Computed values

| Crystal | Case | Method | Remark | Binding energy (positive if they attract) (Fermi level at the host's own trapped hole's level) [eV] |
|---|---|---|---|---|
| ferroelectric orthorhombic HfO2 | defect pair of a substitutional Zr impurity at the Hf site and a substitutional Y impurity at the Hf site (ZrHf–YHf) | HSE06 | the host may rearrange around Y_Hf(+1) | 0.02 |